Calculated properties

At the HSE level, the (110) Zr₈N₃O₂ surface (C2/m) (16.5 Å film) (remark: doubtful: it includes the strain energy of another functional's geometry) shows a specific surface energy of 1.90 J/m^2.